Task: estimate the PBEsol ΔSCF on r²SCAN+rVV10 geometries result for a surface W atom (bonded to 10 W, and to 2 C of the adsorbate; 0.2 Å above the adsorbate-free surface's top heavy atom; one of 2 alike) beside intact adsorbed tricarbonyl(2,3-dimethylbutadiene)ruthenium on bare W(110) surface (at a coverage of 0.88/nm²) (remark: its lab check passed, but had no case like this; at best metastable, as a reacted form is lower).
Answer: core-level W 4f7/2 binding energy (from the Fermi level, calibrated to one measured line) 31.48 eV and core-level W 4f7/2 binding-energy shift (relative to the substrate's own line) 0.09 eV